{"compound": "electron-impact ion-pair formation from gas-phase O₃ giving O₂⁺ and O⁻", "system": "parent molecule: ozone", "method": "ωB97M-V//ωB97X-D3(BJ)", "remark": "not checked against measurements; spin-contaminated", "thermodynamic threshold energy at 0 K [eV]": 11.46}
{"compound": "bare W(110) slab", "system": "reaction Mo(MeCp)(CO)2(NO) → O* + C8H7MoNO2* (Mo(MeCp)(CO)2(NO) = dicarbonyl(methylcyclopentadienyl)(nitrosyl)molybdenum) at a full inhibitor layer of acetylacetone (enol) (bound by Hacac → C5H7O2* + ½ H2; 2.7 per nm²), less one molecule per cell,, 1.48 nm² supercell", "method": "optB88-vdW//r2SCAN+rVV10", "remark": "not checked against measurements", "reaction energy to the adsorbed products, relative to the separated reactants [eV]": -8.62}
{"compound": "GaN", "system": "F substitutional on N, global-minimum configuration found for each charge state", "method": "hybrid DFT (HSE06)", "remark": "not checked against measurements", "ΔEf (q = 0) at a hydrostatic volume change ΔV/V0 = -1.5% [meV]": 106, "ΔEf (q = 0) at a hydrostatic volume change ΔV/V0 = +1.5% [meV]": -110, "ΔE_form (-2% biaxial strain, (001) plane, q = 0) [meV]": 14, "ΔE_form (+2% biaxial strain, (001) plane, q = 0) [meV]": -162, "strain-induced shift in formation energy for the lowest-energy defect orientation, uniaxial stress along [100], -1% strain, q = 0 [meV]": -72, "strain-induced shift in formation energy for the lowest-energy defect orientation, uniaxial stress along [100], +1% strain, q = 0 [meV]": -75}
{"compound": "amorphous GaZnO_x (Ga/Zn = 5/1)", "system": "O atom (bonded to 2 Ga and 1 Zn; 3.64 Å from the defect) at an O vacancy (charge +2; the missing O was bonded to 3 Ga and 1 Zn; nearest metals Ga at 1.9 Å, Zn at 2.4 Å, Ga at 2.4 Å, Ga at 2.5 Å and Ga at 3.2 Å)", "method": "DFT (r2SCAN)", "remark": "such values missed their lab check; a learned potential made the glass", "¹⁷O quadrupolar coupling constant C_Q [MHz]": 3.71, "EFG tensor asymmetry": 0.73}
{"compound": "amorphous In-Ga-Zn oxide (In:Ga:Zn = 10:1:1)", "system": "O atom (bonded to 4 In; 3.31 Å from the defect) at interstitial H (charge -1; as a hydroxyl; nearest metals In at 2.6 Å, In at 2.6 Å, In at 2.6 Å, In at 2.7 Å and In at 3.4 Å)", "method": "HSE06 on r2SCAN geometries", "remark": "such values missed their lab check; a learned potential made the glass; it may ionize in a larger cell; metals trap two of the electrons, and in HSE06 such forms are almost never as stable as charge +1", "¹⁷O quadrupolar coupling constant C_Q [MHz]": 2.58}
{"compound": "diamond cubic Si", "space_group": "Fd-3m", "system": "Al on Si's site next to interstitial Fe, charge +1, spin 2, about Cs symmetry, nucleus: Al with 4 Si at 2.37 to 2.51 Å and 1 Fe at 2.45 Å, part of the defect, 2.45 Å from the atom with the most spin", "method": "r2SCAN on HSE06 geometries", "remark": "the isotropic part lacks core polarization", "isotropic hyperfine parameter a for ²⁷Al [MHz]": -0.70, "axial hyperfine coupling constant b of ²⁷Al with A∥ = a + 2b [MHz]": 1.45}
{"compound": "methyl-functionalized amorphous SiO₂ (model of SiOCH) with 2.8 Si-CH₃/nm² and 1.4 OH/nm²", "system": "tricarbonyl(2,3-dimethylbutadiene)ruthenium adsorbed, 1.45 nm² supercell", "method": "HSE06-D3(BJ)//r2SCAN+rVV10", "remark": "not checked against measurements; one patch of a glass that a learned potential made; the slab may have a lower form", "molecular adsorption energy, E(surface + molecule) − E(surface) − E(molecule) [eV]": -0.77}
{"compound": "vacancy-compensated Ca-doped Pca2₁ HfO₂, Ca on 3.12% of cation sites and vacancies on 1.56% of O sites", "system": "(001) epitaxial film, biaxial strain of -3%, alloy modelled by one Hf₃₁CaO₆₃ SQS, spatially uniform switching where the spacer layers turn polar and the polar layers turn into spacers", "method": "HSE06 on r2SCAN+rVV10 geometries", "remark": "not checked against measurements", "ferroelectric switching barrier [meV per formula unit]": 76.1}